{"formula": "caesium hydroxide", "sg": "Pnma, no. 62", "case": "Cs-site vacancy, under the most favorable growth conditions for the defect", "xc": "r2SCAN with HSE06 band edges", "remark": "further charges may be stable", "E_form at the VBM (q = 0) [eV]": 1.51, "E_form at the VBM (q = -1) [eV]": 3.05}
{"formula": "barium titanium oxide", "sg": "C222_1, no. 20", "case": "substitutional F on the O site, 4b (0 0.52 0.25), allowed μ_i giving the lowest defect E_form", "xc": "r2SCAN with HSE06 band edges", "remark": "further charges may be stable", "E_form at the VBM (q = +1) [eV]": -3.60}
{"formula": "4H-germanium", "sg": "P6_3/mmc, no. 194", "case": "Sb at a substitutional site, Wyckoff position 4f (1/3, 2/3, 0.16), most favorable growth conditions for the defect", "xc": "r2SCAN with HSE06 band edges", "E_form at the VBM (q = +1) [eV]": 0.47, "E_form at the VBM (q = 0) [eV]": 1.04}
{"formula": "Zn2SeS", "sg": "R3m, no. 160", "case": "substitutional Li on the Zn site, Wyckoff site 3a, (x, y, z) = (0, 0, 0.49), atomic chemical potentials minimizing the defect formation energy", "xc": "r2SCAN with HSE06 band edges", "E_form at the VBM (q = +1) [eV]": 1.74, "E_form at the VBM (q = 0) [eV]": 0.99, "E_form at the VBM (q = -1) [eV]": 1.09}
{"formula": "BaBi2O6", "sg": "P-31m, no. 162", "case": "O-site vacancy, atomic chemical potentials pinned by the products of host decomposition", "xc": "r2SCAN with HSE06 band edges", "E_form at the VBM (q = +2) [eV]": -1.93, "E_form at the VBM (q = +1) [eV]": -0.17, "E_form at the VBM (q = 0) [eV]": 1.93, "E_form at the VBM (q = -1) [eV]": 4.69, "E_form at the VBM (q = -2) [eV]": 8.00}
{"formula": "zinc-blende gallium(III) antimonide", "sg": "F-43m, no. 216", "case": "Sb-site vacancy, under the most favorable growth conditions for the defect", "xc": "r2SCAN+rVV10 with HSE06 band edges", "remark": "further charges may be stable", "E_form at the VBM (q = +1) [eV]": 2.65, "E_form at the VBM (q = -1) [eV]": 3.17, "E_form at the VBM (q = -2) [eV]": 3.83, "E_form at the VBM (q = -3) [eV]": 4.57}
{"formula": "CuAu-ordered copper indium disulfide", "sg": "P-4m2, no. 115", "case": "S-site vacancy, under the most favorable growth conditions for the defect", "xc": "r2SCAN with HSE06 band edges", "E_form at the VBM (q = 0) [eV]": 0.97, "E_form at the VBM (q = -1) [eV]": 2.48}
{"formula": "Zn4SeS3", "sg": "P-43m, no. 215", "case": "Se-site vacancy, under the most favorable growth conditions for the defect", "xc": "r2SCAN with HSE06 band edges", "E_form at the VBM (q = +2) [eV]": -0.81, "E_form at the VBM (q = +1) [eV]": 1.03, "E_form at the VBM (q = 0) [eV]": 2.19, "E_form at the VBM (q = -1) [eV]": 4.88, "E_form at the VBM (q = -2) [eV]": 7.60}